First-principles data

compound, symmetry, case, theory, remark, result
single Pt atom adsorbed on the bare (001) surface of W₂N in the tetragonal β-Mo₂N structure, -, before reaction with the surface, r²SCAN+rVV10, "this method missed its lab check; the slab's magnetism may be an artefact; the surface is metastable, as it has a lower form", binding energy relative to the free atom (positive = bound) 6.59 eV
Mo, Im3̄m, S interstitial migration, RPBE + harmonic transition-state theory on rescaled r²SCAN geometries and vibrations, "not checked against measurements; the barrier differs much at the rougher settings that chose the path; most of the impurity would be trapped at vacancies, so a measured diffusivity would be lower", log₁₀ D (D in m²/s) at 100 °C -10.4; log₁₀ D (D in m²/s) at 400 °C -9.1; log₁₀ D (D in m²/s) at 800 °C -8.5; activation energy for diffusion from the Arrhenius slope at 400 °C 0.22 eV; common logarithm of the diffusion frequency factor D₀ in m²/s at 400 °C -7.4
low-density non-crystalline InGaZnO₄ (mass density 5.24 g/cm³), -, "O atom (of a hydroxyl; neighbours Zn at 2.15 Å (which has 5 O), In at 2.21 Å (6 O), In at 2.31 Å (5 O); H at 0.967 Å; 0.97 Å from the defect) at interstitial H (charge -1; as a hydroxyl; nearest metals Zn at 2.6 Å, In at 2.7 Å, In at 2.7 Å, Ga at 3.0 Å and Ga at 3.3 Å)", HSE06 on r²SCAN geometries, "such values missed their lab check; a learned potential made the glass; metals trap two of the electrons, and in HSE06 such forms are almost never as stable as charge +1; includes a lasting rearrangement of the glass", oxygen-17 quadrupolar coupling C_Q -6.55 MHz; quadrupole asymmetry parameter η 0.20
ferroelectric LiNbO3, R3c, "interstitial Cu, with the pure elements as reservoirs", rev-vdW-DF2 with HSE06 band edges, a lower state may be missing; the guest may have taken a host atom's site; not checked against measurements, formation energy ΔE_f with the Fermi level at the center of the bandgap 1.04 eV; lowest-formation-energy charge state at midgap 2 e
OH adsorbate on Si(111) with a complete Si–Cl termination layer, -, "not dissociated, surface concentration 0.87E14 cm-2", RPBE-D3//r²SCAN+rVV10, not checked against measurements, "E_slab+ads − E_slab − E_ads,free -1.56 eV"
hydroxylated m-ZrO₂(1̄11) surface (4.5 bridging OH/nm²), -, "reaction C4H9S* + H* → BuSH at a full inhibitor layer of butanethiol (bound by BuSH + OH* → C4H9S* + H2O; 3.0 per nm²), A = 1.33 nm² per cell", HSE06-D3(BJ)//r²SCAN+rVV10, r2SCAN+rVV10 missed its lab check on layers' densities and losses, energy barrier to reaction 1.08 eV; ΔE_r (products adsorbed on the surface) 1.05 eV; ΔE_r (gaseous product desorbed) 2.24 eV; ΔE_des (gaseous product) 1.18 eV
gaseous RuHCl2, -, -, ωB97M-V//PBE0-D3(BJ), -, multiplicity (2S + 1) of the ground state 4
dissociation of MoOFCl into MoFCl and O in the gas phase, -, -, PBE0-D3(BJ)//ωB97X-D3(BJ), not checked against measurements, ΔE_diss(0 K) 6.51 eV
amorphous SiO₂ with 4.1 OH groups/nm², -, "N atom (in a molecule with no bond to the surface; bonded to 3 H; accepting an H bond from O, donating an H bond to O) of intact adsorbed NH3, surface coverage 0.69 nm⁻²", HSE06 ΔSCF on r²SCAN+rVV10 geometries, "not checked against measurements; one small patch, and a learned potential made the glass; the surface is metastable, as it has a lower form", N 1s chemical shift referenced to the nitrogen atom bonded to 3 H in the free NH₃ molecule 0.15 eV
gaseous InH2Cl, -, name: chlorodihydridoindium, binary-encounter-Bethe (BEB) theory on Hartree-Fock orbitals with an ωB97M-V threshold, not checked against measurements, total electron impact ionisation cross-section at 12 eV 0.173 Å²; total electron impact ionisation cross-section at 15 eV 1.37 Å²; total electron impact ionisation cross-section at 20 eV 3.38 Å²; total electron impact ionisation cross-section at 30 eV 5.74 Å²; total electron impact ionisation cross-section at 50 eV 7.67 Å²; total electron impact ionisation cross-section at 70 eV 8.01 Å²
the reactant complex of the gas-phase reaction C6H5NH2 + Si(OH)3(Si(OH)3) → SiH(OH)3 + Si(OH)3(NHC6H5), -, "singlet; second reactant: a molecular model of an oxygen vacancy, which is an Si-Si bond; surface modeled: silica", ωB97X-D3(BJ), -, S − S(separated reactants) at 298 K and 1 bar -178.0 J/(mol K); net Hirshfeld charge on the first reactant moiety 0.16 e
gas-phase dissociative electron attachment e⁻ + SrCp → Sr + Cp⁻, -, -, CCSD(T)//ωB97X-D3(BJ), not checked against measurements, 0 K thermochemical threshold energy 1.16 eV
inward diffusion of N at the ferromagnetic Co(0001) surface, -, "2.1 N atoms per nm², from the lowest-energy adsorption site to the lowest-energy subsurface site at depth ≤ 2.15 Å", RPBE on rescaled rev-vdW-DF2 geometries, -, overall energy barrier without zero-point correction 1.52 eV
amorphous phase of Al₃O₃N, -, one H2O molecule, rev-vdW-DF2 on r²SCAN+rVV10 geometries, "not checked against measurements; a learned potential made the glass; for the intact gas, which may also react with the glass", "solution energy at the most stable site (relative to the free gas, negative if bound, median of 5 cells) -0.04 eV"
gas-phase dissociative ionization e⁻ + AlMe(OtBu) → AlMe + OtBu⁺ (rearranged) + 2 e⁻, -, -, B2GP-PLYP-D3(BJ)//ωB97X-D3(BJ), not checked against measurements, 0 K thermochemical threshold energy 9.35 eV
an isolated pair of neutral Be and Pb atoms, -, "lowest electronic state found, relative to the separate atoms", scalar-relativistic CCSD(T), not checked against measurements, interatomic potential at 0.7 Å 205.1 eV
gas-phase reaction SiHMe(OEt)2 → SiHMe(OH)(OEt) + C2H4, -, -, ωB97M(2)//PBE0-D3(BJ), not checked against measurements, ΔH_298K for the reaction 57.5 kJ mol⁻¹
amorphous indium gallium zinc oxide with an atomic ratio of In:Ga:Zn = 1:2:1, -, "Ga atom (bonded to 4 O; 3.91 Å from the defect) at interstitial H (charge +1; as a hydroxyl; nearest metals Ga at 2.5 Å, In at 2.7 Å, Zn at 2.7 Å, In at 2.9 Å and Ga at 2.9 Å)", DFT (r2SCAN), "not checked against measurements; a learned potential made the glass; without the cell's charged background, about 0.2 eV higher per unit of positive charge; with the core hole its sign may differ", Ga 1s XPS binding energy shift (initial-state approximation) referenced to the mean of all Ga sites in the defect-free film 0.24 eV; defect-induced initial-state shift in the Ga 1s binding energy of the same atom -0.06 eV
alpha-As₂Te₃, C2/m, "W incorporated on the As sublattice (W_As), at the 4i position with 6 Te nearest neighbours at 2.87 Å on average", hybrid DFT (HSE06), "spin-orbit coupling matters here, and is left out; less sure for a partly filled d or f shell; a charge may not be stable; this method missed its lab check", triple donor level (+3/+2) above E_v 0.07 eV; triple donor level (+3/+2) below E_c 0.69 eV; double donor level (+2/+1) above E_v 0.11 eV; double donor level (+2/+1) below E_c 0.65 eV
"germanium-doped zinc blende Al₀.₆₇Sc₀.₃₃N, 18.8% of cation sites, with vacancy compensation on 6.25% of cation sites", -, "σ = 0, single SQS configuration, Al₂₀Sc₁₆Ge₉N₄₈", DFT (PBEsol), not checked against measurements, cell parameter a 4.552 angstrom
clean monoclinic HfO₂(1̄11) surface, -, "band of the rock of CH3 bonded to N (mixed with the antisymmetric N-C stretch of CH3 bonded to N; skeletal bend at Hf bonded to N and six O; the 3rd highest in wavenumber of 3 such; one mode per cell) at the reacting site after the step SiMe3(NMe2) → SiMe3* + NMe2*, in-plane cell area of 1.3 nm²", rev-vdW-DF2, not checked against measurements; the product may have lower forms, IR intensity per cell with the field normal to the surface 1.0 km/mol
"Cl-covered Si0.75Ge0.25(001)-2×1, strained to the lattice of Si (−1.0%)", -, "reaction GeH4(g) + Cl* → H* + GeH3Cl(g) (exchange with a surface group; the two bonds swap partners) at a surface Si atom, 2.36 nm² cell", transition-state theory on r²SCAN+rVV10, not checked against measurements; one random arrangement of the alloy, "log10 of the number of barrier crossings per second per free site from the gas at 1 Torr, 400 °C -8.5; log10 of the number of barrier crossings per second per free site from the gas at 1 Torr, 600 °C -5.8; log10 of the number of barrier crossings per second per free site from the gas at 1 Torr, 800 °C -4.1; log10 of the number of barrier crossings per second per free site from the gas at 1 Torr, 1000 °C -2.8"
the aqueous cleavage of the Si-N bond of Si(OH)3-N(SiH3)2 (a cluster model of silicon nitride) by two HF, -, "3 further explicit waters, etchant at 1 mol/L, its parts already together, associative path", PBE0-D3(BJ)/SMD//B3LYP-D4, this method missed its lab check, "Gibbs energy of the fourth transition state relative to the separated reactants (Si-N breaks and 2 H transfers, 25 °C) 51.1 kJ/mol; Gibbs free energy of the product complex relative to the separated reactants at 25 °C -19.1 kJ mol⁻¹"
3C-SiC, -, vanadium incorporated on the C sublattice, DD-RSH-CAM, a further charge may be stable; this method missed its lab check, "maximum stable charge state, q_max 3 e; lower limit of the stable charge states 0.00 e"